Simulation summary

r2SCAN meta-GGA run on BaLaPt2Zn2 (P-3m1) finished: EFG tensor eigenvalue Vzz for Ba = -10.8 ×10²¹ V/m², (Vxx − Vyy)/Vzz at the Ba site = 0.00, Ba quadrupolar coupling magnitude = 61.6 MHz, highest ν_NQR(Ba) = 30.8 MHz, EFG tensor eigenvalue Vzz for La = -0.66 ×10²¹ V/m², (Vxx − Vyy)/Vzz at the La site = 0.00
r2SCAN meta-GGA run on Mg3Rh2In (Cmmm, orthorhombic) finished: EFG tensor eigenvalue Vzz for Rh = -1.64 ×10²¹ V/m², (Vxx − Vyy)/Vzz at the Rh site = 0.81, EFG tensor eigenvalue Vzz for In = -13.5 ×10²¹ V/m², (Vxx − Vyy)/Vzz at the In site = 0.50, In quadrupolar coupling magnitude = 252 MHz, highest ν_NQR(In) = 41.2 MHz
r²SCAN+U run on Ca3Fe2Hf2SiO12 (I41/acd, tetragonal) finished: EFG tensor eigenvalue Vzz for Si = -0.90 ×10²¹ V/m², (Vxx − Vyy)/Vzz at the Si site = 0.00
r²SCAN+rVV10 run on Sr2PbSe3 (Immm, orthorhombic) finished: EFG tensor eigenvalue Vzz for Sr = -0.46 ×10²¹ V/m², (Vxx − Vyy)/Vzz at the Sr site = 0.08, Sr quadrupolar coupling magnitude = 3.42 MHz, highest ν_NQR(Sr) = 0.570 MHz, EFG tensor eigenvalue Vzz for Pb = -2.68 ×10²¹ V/m², (Vxx − Vyy)/Vzz at the Pb site = 0.23